Simulation summary

Within PBEsol ΔSCF on r2SCAN+rVV10 geometries, an F atom (in F4W; bonded to W, and to Al of the surface; one of 2 alike) of the adsorbed product of the step WF5* → WF4* + F* (earlier: WF6 dissociates at its bond to F) on bare alpha-Al2O3 (0001) (coverage 0.73 × 10¹⁴ cm⁻²) (remark: not checked against measurements; the product may have lower forms) is found to have a F 1s binding energy minus that of F bonded to W in gaseous WF6 of -1.67 eV.

An F atom (bonded to Hf of the surface; F-surface Hf 2.01 Å) of reacted NF3 (split into NO (with O from the slab, with no bond to the surface) and 3 × F (on Hf)) on fluorinated m-HfO2(001) with 7.6 bridging F/nm² (coverage 0.95 × 10¹⁴ cm⁻²) was studied in HSE06 ΔSCF on r2SCAN+rVV10 geometries (remark: not checked against measurements; one of several forms of this termination; the surface is metastable, as it has a lower form; other products may be lower), where its F 1s binding energy minus that of F bonded to N in gaseous NF3 equals -5.15 eV.